First-principles data

We ran RPBE//rev-vdW-DF2 on TiCp(NH)Cl adsorbed on N/Ti-terminated TiN(100) (remark: the same calculation in rev-vdW-DF2 missed its lab check) and found that its formation energy (reference states: Ti(s), CH₄(g), HCl(g), NH₃(g), H₂(g)) is 3.34 eV.
When CH₃C(C)CHC/Ru(0001) is calculated with r²SCAN+rVV10//rev-vdW-DF2 (remark: the same calculation in rev-vdW-DF2 missed its lab check), the reaction energy of formation from gaseous CH₄ and gaseous H₂ is 4.27 eV.
When Al(C2H5)Cp adsorbed on Al/Ir-terminated IrAl(110) is calculated with rev-vdW-DF2 (remark: this method missed its lab check), the E_form (ref. Al(s), CH₄(g), H₂(g)) is 3.98 eV.
We ran RPBE//rev-vdW-DF2 on adsorbed P2 on Si-terminated C54-TiSi₂(111) (remark: the same calculation in rev-vdW-DF2 missed its lab check; some starts fell apart, so it may be short-lived) and found that its reaction energy of formation from gaseous PH₃ and gaseous H₂ is -0.72 eV.
When NH₂ on Cl/Rh(111) at an Cl precoverage of 6.0 atoms/nm² (1.01 nm² cell) is calculated with optB88-vdW//rev-vdW-DF2 (remark: the same calculation in rev-vdW-DF2 missed its lab check on clean surfaces), the reaction energy of formation from gaseous NH₃ and gaseous H₂ is -0.28 eV and the weakening of adsorption relative to the clean surface (positive if weaker) is 0.21 eV.
We ran rev-vdW-DF2 on SiH₂I(ads) on Si-terminated t-MoSi₂(112) with preadsorbed Si (16.9 nm⁻²) (1.24 nm² cell) (remark: this method missed its lab check on clean surfaces; the surface itself rearranges; the layer rearranges into a lower form than its reference; the layer has a lower arrangement that the search missed) and found that its reaction energy to form it from the gases SiH₄, HI and H₂ is -1.81 eV and its weakening of adsorption relative to the clean surface (positive if weaker) is -0.09 eV.
When CH₃CH(CH₂)OH/Ni(111) is calculated with optB88-vdW//rev-vdW-DF2 (remark: the same calculation in rev-vdW-DF2 missed its lab check), the reaction energy to form it from the gases CH₄, H₂O and H₂ is 2.02 eV.
When substitutional N on the O site in amorphous In-Ga-O (In:Ga = 1:2) (at an O site originally bonded to Ga at 1.84 Å, Ga at 1.88 Å, In at 2.17 Å, Fermi level at the conduction band minimum, against ½N2 and ½O2) is calculated with r²SCAN (remark: a learned potential made the glass; not checked against measurements, and a related check on crystals missed; one site in one model; includes a lasting rearrangement of the glass), the charged-state formation energy (q = +1) is 5.52 eV.